When the gas-phase dissociation GaMe2(SMe) → GaMe2 + SMe is calculated with r2SCAN-D4//ωB97X-D3(BJ) (remark: not checked against measurements), the bond dissociation energy (BDE) at 0 K is 3.48 eV.
When an O atom (bonded to 1 In, 1 Ga and 1 Zn; 2.33 Å from the defect) at an O vacancy holding one H (charge +1; as H on metal; the missing O was bonded to 1 Ga and 3 Zn; nearest metals Ga at 1.8 Å, Zn at 2.1 Å, Zn at 2.3 Å, Zn at 2.8 Å and Zn at 2.9 Å) in a-InGaZnO4 (cooling rate 270 K/ps) is calculated with HSE06 on r2SCAN geometries (remark: such values missed their lab check; a learned potential made the glass), the nuclear quadrupole coupling constant C_Q of ¹⁷O is 5.74 MHz.
We ran r2SCAN+rVV10 on a surface Si atom (bonded to H and 2 Si, and to C of the adsorbate; 0.1 Å above the adsorbate-free surface's top heavy atom; one of 2 alike) beside reacted NiCp2 (inserted into a surface Si-Si bond) on Si(100)-(2×1), with one H on each dimer atom (coverage 0.85 per nm²) (remark: other products may be lower) and found that its Si–H bond length is 1.50 Å, its Si-Si bond distance is 2.35 Å and its Si–C bond length to the adsorbate is 1.92 Å.
When the dissociation of adsorbed ZnCl2 into adsorbed ZnCl and Cl on Zn-precovered Rh(111) (11.9 Zn atoms per nm²) (surface cell area 1.01 nm²) is calculated with harmonic transition-state theory on RPBE//rev-vdW-DF2 (remark: the surface itself rearranges; an adsorbed state may be short-lived), the lg(k_fwd/s⁻¹) at 200 °C is 12.2, the lg(k_fwd/s⁻¹) at 300 °C is 12.2 and the lg(k_fwd/s⁻¹) at 400 °C is 12.3.
When [Fe(H2O)6]^3+ + CH4N2S <=> [Fe(CH4N2S)(H2O)5]^3+ + H2O (aqueous) (ligand, in any protonation state: thiourea) is calculated with ωB97M-V/SMD//B3LYP-D4 with 12 explicit outer waters (remark: this method missed its lab check; the method's mean absolute error on like measurements is 1.8 log units; a structure keeps a stray imaginary mode), the binding constant expressed as log10 K at 25 °C is -0.6 and the standard Gibbs free energy change for the reaction at 25 °C is 3.3 kJ mol⁻¹.
We ran r2SCAN-D4//ωB97X-D3(BJ) on the oxo-transfer reaction RhCl(CO)2 + N2O → RhOCl(CO)2 + N2 in the gas phase (remark: the same calculation in ωB97M-V missed its lab check on transition metals' reaction enthalpies) and found that its enthalpy of reaction at 298 K is -31.3 kJ mol⁻¹.
We ran transition-state theory on HSE06-D3(BJ)//r2SCAN+rVV10 on the reaction O-H* + MoF6 → O-MoF5* + HF at a full inhibitor layer of bis(dimethylamino)dimethylsilane (bound by SiMe2(NMe2)2 + H* → SiC4H12N* + C2H7N; 1.8 per nm²) on amorphous Al2O3 with 7.2 OH per nm² (1.11 nm² cell, gas at 10 Pa) (remark: not checked against measurements; from a constrained structure, not a true saddle; its electronic state is in doubt; one patch of a glass that a learned potential made; the slab has a lower form; the top may be a constrained point on the way into the layer; with estimated vibrations) and found that its log10 of the site-normalized net reaction rate in s⁻¹ at 250 °C, with competing channels neglected is -2.5, its log10 of the site-normalized net reaction rate in s⁻¹ at 400 °C, with competing channels neglected is -2.1 and its log10 of the site-normalized net reaction rate in s⁻¹ at 550 °C, with competing channels neglected is -1.7.
We ran scalar-relativistic r2SCAN on a single gas-phase pair of neutral I and Ir atoms (collision: head-on, energy: CM frame, electronic state: lowest found) (remark: not checked against measurements) and found that its distance of closest approach r_0 at E = 300 eV is 1.018 Å, its distance of closest approach r_0 at E = 1000 eV is 0.764 Å and its distance of closest approach r_0 at E = 3000 eV is 0.563 Å.
We ran r2SCAN+rVV10//rev-vdW-DF2 on the reaction Al(CH3CH(CH2)CH3)2(iPr-amd)* → Al(CH3CH(CH2)CH3)2* + iPr-amd* on Al/Co-terminated CoAl(110) (iPr-amd: N,N'-diisopropylacetamidinate) (remark: the same calculation in rev-vdW-DF2 missed its lab check; the slab's lower magnetic state isn't used) and found that its transition-state energy relative to the adsorbed reactant is 0.75 eV and its saddle-point energy with respect to the gaseous reactant is -1.15 eV.
When an O atom (bonded to 2 In and 1 Ga at 1.84 to 2.15 Å) in amorphous mixed oxide of indium, gallium and zinc in the atomic proportions 1:3:2 (non-defective cell, melt-quench realization 2) is calculated with r2SCAN meta-GGA (remark: such values missed their lab check; a learned potential made the glass), the nuclear quadrupole coupling constant C_Q of ¹⁷O is 5.48 MHz and the asymmetry parameter η of the electric field gradient tensor is 0.73.
We ran r2SCAN+rVV10 on a full inhibitor layer of HCOOH (bound by HCOOH → CHO2* + ½ H2) on bare Mo(110) surface (inhibitor coverage 7.2 nm⁻² (molecules), 1.54 nm² cell) (remark: the full layer is bonded otherwise than a lone molecule) and found that its diameter of the largest hole left once the weakest-bound molecule is removed is 2.1 Å, its vdW surface coverage fraction is 0.95, its maximum pinhole diameter is 0.6 Å and its mean top-atom height of the adsorbed molecules above the surface is 3.8 Å.
We ran DD-PBE0 on r2SCAN geometries on interstitial Co in a-SiN:H with 20 at.% H (mean of per-cell minimum-energy sites) (remark: not checked against measurements; the glass is a bond-switching model; this method may prefer other sites) and found that its (+1/-1) charge transition level above the VBM is 3.59 eV.
We ran r2SCAN meta-GGA on the Σ = 5 (110)/(7-10) asymmetrical tilt boundary about [001] in face-centred cubic Ir and found that its distance from the center of the largest interstitial hole to the nearest nucleus is 2.24 Å.
When the CH3NC(CH2)NCH3* → CH3NC(CH2)NCH2* + H* step on the Si-terminated RhSi(011) slab (MnP prototype, axes b < a < c) is calculated with harmonic transition-state theory on rev-vdW-DF2 (remark: this method missed its lab check on barriers), the lg(k_fwd/s⁻¹) at 200 °C is 3.5, the lg(k_fwd/s⁻¹) at 300 °C is 5.1, the lg(k_fwd/s⁻¹) at 400 °C is 6.2 and the 300 °C reverse rate constant per site at unit coverages, log10(k/s⁻¹) is 9.6.
We ran RPBE on rescaled r2SCAN geometries on a freestanding (11-20) thin film (t = 0.95 nm) of ruthenium (P63/mmc) (7 ML thick) (remark: functionals differ widely on its moments) and found that its maximum atomic magnetic moment is 0.51 μ_B, its algebraically smallest magnetic moment on any atom (largest moment defined as positive) is 0.01 μ_B and its net magnetic moment per 14-atom cell (sum of atomic moments) is 2.18 μ_B.
We ran ωB97M-V//ωB97X-D3(BJ) on the removal of one bromine atom from an isolated GeBr4 molecule to leave GeBr3 (remark: not checked against measurements) and found that its bond dissociation energy (BDE) at 0 K is 2.97 eV.
We ran ωB97M-V//ωB97X-D3(BJ) on the gas-phase reaction Pt(OH)2⁻ → Pt(OH)⁻ + OH (remark: not checked against measurements) and found that its energy change on dissociation at 0 K is 4.23 eV.
We ran harmonic transition-state theory on optB88-vdW//rev-vdW-DF2 on the reaction SiClF3* → SiClF2* + F* on Si-terminated C54-TiSi2(111) (remark: the same calculation in rev-vdW-DF2 missed its lab check on barriers; DFT didn't follow the whole path) and found that its lg(k_fwd/s⁻¹) at 200 °C is 3.5, its lg(k_fwd/s⁻¹) at 300 °C is 4.9, its lg(k_fwd/s⁻¹) at 400 °C is 5.9, its 300 °C reverse rate constant per site at unit coverages, log10(k/s⁻¹) is 3.3 and its log10 of the fraction of gas-phase collisions with the surface that lead to reaction at 300 °C is -8.1.
When an N dangling bond (backed by two Si) near the interface of Si3N4 on Si(001) (4.2 Å from interface 2 on the amorphous Si3N4 side) is calculated with HISS (remark: one site in one model; one charge is only metastable; the glass itself may hold the carrier; the same calculation in HSE06 missed its lab check), the defect level (0/-1) above E_V of silicon is -0.24 eV.
We ran LAK + Boltzmann transport with a constant mean free path on ScPt2In (Fm-3m) (r2SCAN structure) (remark: not checked against measurements; the lattice has imaginary phonons at 295 K in one or more functionals) and found that its orbital magnetoresistance with the field perpendicular to the current (three-axis average, field × mean free path = 100 T nm) is 1.2 %, its orbital magnetoresistance with the field perpendicular to the current (three-axis average, field × mean free path = 1000 T nm) is 33 %, its longitudinal orbital MR (three-axis average, field × mean free path = 100 T nm) is 0.37 % and its longitudinal orbital MR (three-axis average, field × mean free path = 1000 T nm) is 8.7 %.
When an O atom (bonded to 1 In and 3 Ga; 2.76 Å from the defect) at an O vacancy holding one H (charge +1; as H on metal; the missing O was bonded to 1 In and 2 Ga; nearest metals Ga at 1.7 Å, In at 2.0 Å, Ga at 2.8 Å, Ga at 2.9 Å and Ga at 3.3 Å) in amorphous mixed oxide of indium, gallium and zinc in the atomic proportions 2:3:1 is calculated with r2SCAN meta-GGA (remark: such values missed their lab check; a learned potential made the glass), the nuclear quadrupole coupling constant C_Q of ¹⁷O is 3.46 MHz and the asymmetry parameter η of the electric field gradient tensor is 0.76.
We ran ωB97M-V//PBE0-D3(BJ) on gaseous VCl3(OSiMe3) and found that its multiplicity of the most stable spin state is 2.
We ran a collision-limit estimate on r2SCAN-D4//PBE0-D3(BJ) on the gas-phase reaction SnMe3(NC4H8) → SnMe3 + NC4H8 (NC4H8: pyrrolidino) (remark: not checked against measurements) and found that its common logarithm of an upper bound on the high-pressure-limit rate constant in s⁻¹ at 200 °C is -6.1, its common logarithm of an upper bound on the high-pressure-limit rate constant in s⁻¹ at 300 °C is -1.6 and its common logarithm of an upper bound on the high-pressure-limit rate constant in s⁻¹ at 400 °C is 1.5.
We ran ωB97M-V//r2SCAN+rVV10 on the etch step (*O)2SiF2 + H2O(g) → (*O)SiF2(OH) + *OH (H2O breaking the Si-O back bond; once the site has reacted with 1 HF) on α-cristobalite SiO2(101) with 4.9 Q3 silanols per nm² (1.63 nm² surface cell) (remark: r2SCAN+rVV10 missed its lab check on barriers; a higher saddle may lie on the way) and found that its intrinsic barrier from the adsorbed state is 1.43 eV, its TS energy relative to separated reactants is 0.77 eV and its barrier height for the reverse reaction is 0.93 eV.